With r²SCAN on HSE06 geometries, we obtain for Mg on the B site in h-BN (at the measured lattice, charge +1, spin 1, about C3v symmetry, nucleus: B with 3 N at 1.44 to 1.45 Å, 3.43 Å from the atom with the most spin, mean of 3 alike) (remark: in a test radical the isotropic part was over 25% off the all-electron value) an isotropic ¹¹B hyperfine coupling constant of 0.01 MHz and a ¹¹B anisotropic hyperfine constant b (A∥ = a + 2b) of 0.30 MHz.